PBEsol run on isolated hafnium adatom at an A step on Hf(0001) finished: first-neighbour Hf distance at the step foot = 2.88 Å, size of the Hirshfeld local spin moment at the step foot = 0.00 μB